Simulation summary

CsAlSe2 (C2/c) by SevenNet-l3i5 (machine-learned potential) → G_Hill 4.96 GPa, polycrystalline Young's modulus (Hill) 12.83 GPa, Voigt-Reuss-Hill Poisson ratio ν_VRH 0.294, longitudinal wave velocity of the polycrystalline aggregate 2.190 km/s, isotropic aggregate VS 1.183 km/s, elastic Debye temperature θD 117.7 K
rhombohedral PbLaPSe (R3m, #160) by MACE-MPA-0+D3(BJ) (machine-learned potential) → G_Hill 25.53 GPa, polycrystalline Young's modulus (Hill) 65.32 GPa, C11 89.27 GPa, C12 27.55 GPa, C13 36.64 GPa, C33 66.07 GPa
PdCoIn4 (P4/mmm) by PET-OMat-S (machine-learned potential) → G_Hill 19.54 GPa, polycrystalline Young's modulus (Hill) 54.12 GPa, C11 107.6 GPa, C12 65.81 GPa, C13 65.85 GPa, C33 95.06 GPa
tetragonal TaRuCoGa (P-42m, #111) by MACE-MPA-0 (machine-learned potential) → G_Hill 92.67 GPa, polycrystalline Young's modulus (Hill) 247.7 GPa, highest Gamma-point phonon wavenumber of the calculated cell 270.5 1/cm, relative energy vs. F-43m ordering -1.423 meV per atom, Voigt-Reuss-Hill Poisson ratio ν_VRH 0.337, longitudinal wave velocity of the polycrystalline aggregate 5.565 km/s
half-Heusler ScNiSb by DFT-r2SCAN → G_Hill 73.37 GPa, polycrystalline Young's modulus (Hill) 180.7 GPa, C11 216.1 GPa, C12 60.42 GPa, C44 70.54 GPa
rhombohedral ordered Sc0.5In0.5N (R-3m, #166) by PET-MAD-S 1.6 (machine-learned potential) → G_Hill 114.4 GPa, polycrystalline Young's modulus (Hill) 286.8 GPa, C11 385.7 GPa, C12 109.6 GPa, C13 95.03 GPa, C33 373.6 GPa
In6GaAs2Sb5 (R3m) by MACE-MPA-0 (machine-learned potential) → G_Hill 18.45 GPa, polycrystalline Young's modulus (Hill) 48.50 GPa, C11 74.67 GPa, C12 31.37 GPa, C13 24.68 GPa, C33 80.06 GPa
tetragonal Co3Pd2 (P4/mmm, #123) by EAM (force field) → G_Hill 61.73 GPa, polycrystalline Young's modulus (Hill) 166.9 GPa, C11 286.3 GPa, C12 114.9 GPa, C13 168.3 GPa, C33 215.9 GPa
tetragonal Rb2InH5 (P4/mmm, #123), at the lattice parameters of K2InH5 by DFT-PBEsol → G_Hill 15.22 GPa, polycrystalline Young's modulus (Hill) 37.92 GPa, C11 44.92 GPa, C12 3.48 GPa, C13 16.75 GPa
trigonal Fe3Pt2 (P-3m1, #164) by MACE-MPA-0 (machine-learned potential) → G_Hill 22.65 GPa, polycrystalline Young's modulus (Hill) 65.04 GPa, C11 216.7 GPa, C12 163.2 GPa, C13 112.6 GPa, C33 313.0 GPa
ScAgCu4 (F-43m) by PET-OMat-S (machine-learned potential) → G_Hill 41.17 GPa, polycrystalline Young's modulus (Hill) 109.6 GPa, C11 158.8 GPa, C12 83.27 GPa, C44 43.61 GPa, Voigt-Reuss-Hill Poisson ratio ν_VRH 0.332
monoclinic Ni2AuAgSn4 (P2/m, #10) by PET-OMat-S (machine-learned potential) → G_Hill 32.41 GPa, polycrystalline Young's modulus (Hill) 85.78 GPa, Voigt-Reuss-Hill Poisson ratio ν_VRH 0.324, longitudinal wave velocity of the polycrystalline aggregate 3.677 km/s, isotropic aggregate VS 1.878 km/s, elastic Debye temperature θD 229.8 K
monoclinic Au8Zn2Sn (C2/m, #12) by MACE-MPA-0 (machine-learned potential) → G_Hill 12.65 GPa, polycrystalline Young's modulus (Hill) 36.44 GPa, Voigt-Reuss-Hill Poisson ratio ν_VRH 0.440, longitudinal wave velocity of the polycrystalline aggregate 2.789 km/s, isotropic aggregate VS 0.911 km/s, elastic Debye temperature θD 117.7 K
cubic Cs2LiLuI6 (Fm-3m, #225) by PET-OMAD-S (machine-learned potential) → G_Hill 4.58 GPa, polycrystalline Young's modulus (Hill) 12.36 GPa, C11 19.38 GPa, C12 11.00 GPa, C44 4.85 GPa, Voigt-Reuss-Hill Poisson ratio ν_VRH 0.351
MnFe2B4 (Immm) by DFT-PBEsol → G_Hill 167.9 GPa, polycrystalline Young's modulus (Hill) 420.2 GPa, Voigt-Reuss-Hill Poisson ratio ν_VRH 0.251, longitudinal wave velocity of the polycrystalline aggregate 8.750 km/s, isotropic aggregate VS 5.043 km/s, elastic Debye temperature θD 850.1 K
monoclinic Nb3WTi2C6 (C2/m, #12) by SevenNet-0 (machine-learned potential) → G_Hill 105.6 GPa, polycrystalline Young's modulus (Hill) 281.7 GPa, Voigt-Reuss-Hill Poisson ratio ν_VRH 0.334, longitudinal wave velocity of the polycrystalline aggregate 7.265 km/s, isotropic aggregate VS 3.625 km/s, elastic Debye temperature θD 546.8 K